Calculated properties

triclinic C3H4N3ORbS3 (space group P-1) by r²SCAN+rVV10 → nearest neighbours (O–H) 0.97 Å, nearest neighbours (N–H) 1.03 Å, nearest neighbours (C–N) 1.34 Å, nearest neighbours (C–S) 1.66 Å, nearest neighbours (Rb–O) 2.83 Å
tetragonal Ba2AuGa3Al4 (space group P-4m2) by DFT (r2SCAN) → nearest neighbours (Au–Al) 2.64 Å, nearest neighbours (Ga–Al) 2.64 Å, nearest neighbours (Ba–Ga) 3.46 Å